Task: estimate the r²SCAN result for monoclinic In₂Si₂O₇ (P2₁/c, no. 14).
Answer: energy of formation -2.51 eV/atom

Task: estimate the r²SCAN result for monoclinic BaCaZn₂Ga₂O₇ (Pc, no. 7).
Answer: energy of formation -2.31 eV/atom